1. Ca$_2$Au$_7$Zn$_{12}$ in P$\bar{3}$: r²SCAN EFG tensor eigenvalue V$_{zz}$ for Ca -1.53 ×10²¹ V/m², (V$_{xx}$ − V$_{yy}$)/V$_{zz}$ at the Ca site 0.00, absolute value of the nuclear quadrupole coupling constant of calcium 1.51 MHz, highest NQR transition frequency for Ca 0.323 MHz
2. C$_{12}$H$_{15}$ClN$_2$O$_2$S in P$\bar{1}$: r2SCAN+rVV10 hole effective mass at 27 degrees from the direction perpendicular to the bc plane 11 m₀, hole eff. mass (11° from [111]) 14 m₀, hole eff. mass (23° from [01$\bar{1}$]) 37 m₀